Computed values

Crystal	Space group	Case	Theory	ΔE_sub [eV]
Sn3NiPd2La3	P31m	Sb_Sn center, site fraction 1/9	HSE06	-0.1
InNaP	C2/m	Ge_P center, site fraction 1/12	HSE06	1.4
SiS2	P21/c	Zn_Si center, site fraction 1/12	rVV10	2.7
Hf2Ta3Nb3C8	C2/m	Ti substituting for Hf, 1 in 4	r2SCAN	0.1